First-principles data

crystal; space group; system; method; volume [Å³/atom]
CsKPdBr4; Pmmm, orthorhombic; -; r2SCAN+SOC; 39
In2GaAsSb2; Pmn2_1, orthorhombic; uniaxial [100] strain of -1.2%; PBEsol; 30
Ti2NbMoN4; P3m1; +1% uniaxial strain along [1-100]; PBE; 10
In2Ga3P2As3; Cm, monoclinic; biaxial ε∥ = +0.5%, (010) plane; PBEsol; 24
YLiS2O8; Amm2, orthorhombic; at 15 GPa; LDA; 10
ordered CdS0.5Se0.5; P3m1, trigonal; biaxial ε∥ = -1%, (0001) plane; PBE+D4; 27
Cs4MnPd3F12; R-3m, rhombohedral; -; PBE+U; 19
Nb3ZrO8; Cmmm, orthorhombic; biaxial ε∥ = +2.4%, (010) plane; PBEsol; 11